Q: What does r²SCAN give for the (0001) surface of Nb2Fe3Al (P63/mmc)?
A: The surface energy is 2.5 J/m2.

Task: estimate the r2SCAN+rVV10 result for Ba4Sb2Se (I-42d).
Answer: bulk modulus 31 GPa

Q: What does r²SCAN give for Al8Fe3 (Cmcm)?
A: The largest atomic moment is 1.30 μB, the magnetisation is 0.00 T and the size of the spin polarisation at Fermi level is 0.00 %.

Task: estimate the r²SCAN result for Mo2ZnO7 (P-1).
Answer: formation energy -1.9 eV/atom

Q: What does r²SCAN give for AlGa5Mo12Ta6B24 (Pmm2)?
A: The magnetic moment is 0.0 μB/atom.

Q: What does r²SCAN give for inverse Heusler SnNiMn2?
A: The volume is 15 Å³/atom.

Q: What does r2SCAN+rVV10 give for diniobium pentoxide (C222_1)?
A: The density is 5.33 g/cm³ and the cohesive energy is 6.88 eV/atom.
In the lab, Nb2O5 (phase not stated) shows a density of 4.6 g/cm³ (given as specific gravity) and a cohesive energy of 6.79 eV per atom.

Task: estimate the r²SCAN result for the (3-1-21) facet of Ga3Pd4Y (R3).
Answer: surface energy 1.2 J/m2